Computed values

Q: What does DFT-LDA give for monoclinic SnGeSeTe (Pm) (+3% (001) biaxial strain, out-of-plane dimension fixed)?
A: The strain energy E_s is 11.92 meV/atom and the average in-plane stress (σ_xx + σ_yy)/2 (tensile > 0) is 2.269 GPa.

Q: What does rigid-ion Morse (force field) give for TiZrO4 (C2/m) (+1.5% uniaxial strain along [001])?
A: The strain energy E_s is 1.712 meV/atom and the stress along the uniaxial loading direction (positive for tension) is 2.661 GPa.